rev-vdW-DF2 run on H-terminated Si(100)-(2×1) (one H per dimer atom), band of the Mo-Cl stretch of Cl bonded to Mo (mixed with the skeletal bend at Mo bonded to Cl, two O and Si; one mode per cell) at the reacting site after the step Si-H* + MoO2Cl2 → Si-MoO2Cl* + HCl, cell covering 1.2 square nanometres (remark: not checked against measurements; the product may have lower forms) finished: out-of-plane IR intensity per cell = 11 km/mol